DFT results

With ωB97M-V//ωB97X-D3(BJ), we obtain for the gas-phase dissociation FeCp(OH)⁻ → Fe(OH) + Cp⁻ (remark: not checked against measurements; a ground state's spin is unsure) an energy of dissociation at 0 K of 2.62 eV.
Calculations on the gas-phase dissociation TiF4(CO)⁺ (in loosely held pieces) → TiF4 + CO⁺ with ωB97M-V//ωB97X-D3(BJ) (remark: not checked against measurements; DFT may falsely share the charge between the ion's pieces) yield an energy of dissociation at 0 K of 1.96 eV.
Calculations on FCO⁺ → O⁺ + CF in the gas phase with ωB97M-V//ωB97X-D3(BJ) (remark: not checked against measurements) yield an energy of dissociation at 0 K of 11.33 eV.
With ωB97M-V//ωB97X-D3(BJ), we obtain for the gas-phase reaction BClI⁻ → BCl + I⁻ (remark: not checked against measurements) an energy of dissociation at 0 K of 0.52 eV.
With ωB97M-V//ωB97X-D3(BJ), we obtain for the gas-phase dissociation Ta(O)H(OiPr)2⁺ (rearranged) → TaH(OiPr)2 + O⁺ (remark: not checked against measurements; a ground state's spin is unsure) an energy of dissociation at 0 K of 14.92 eV.
Calculations on the gas-phase dissociation TiCpCl3⁺ → TiCl3⁺ + Cp with ωB97M-V//ωB97X-D3(BJ) (remark: not checked against measurements) yield an energy of dissociation at 0 K of 2.80 eV.
With ωB97M-V//ωB97X-D3(BJ), we obtain for Br atom loss from gas-phase WOBr<sub>3</sub>⁻ to give WOBr<sub>2</sub>⁻ (remark: not checked against measurements) an energy of dissociation at 0 K of 3.68 eV.
With ωB97M-V//ωB97X-D3(BJ), we obtain for the gas-phase dissociation MoF3(NH2)⁺ → MoF3⁺ + NH2 (remark: not checked against measurements) an energy of dissociation at 0 K of 4.18 eV.
With ωB97M-V//ωB97X-D3(BJ), we obtain for the gas-phase dissociation Hacac⁻ → CH3C(CH)OH⁻ + CH3CO (parent molecule: acetylacetone (enol)) (remark: not checked against measurements; more diffuse functions might bind the anion more; the ion is at best metastable; a dipole-bound anion wouldn't show in this basis) an energy of dissociation at 0 K of 3.35 eV.
With ωB97M-V//ωB97X-D3(BJ), we obtain for the gas-phase dissociation SnClBr3⁺ → SnClBr2 + Br⁺ (remark: not checked against measurements) an energy of dissociation at 0 K of 4.23 eV.
With ωB97M-V//ωB97X-D3(BJ), we obtain for the reaction RhCl(OH)⁺(g) → RhCl⁺(g) + OH(g) (remark: not checked against measurements) an energy of dissociation at 0 K of 2.14 eV.
With ωB97M-V//ωB97X-D3(BJ), we obtain for gas-phase OH elimination from ZrF(OH)<sub>2</sub>⁻ yielding ZrF(OH)⁻ (remark: not checked against measurements) an energy of dissociation at 0 K of 5.34 eV.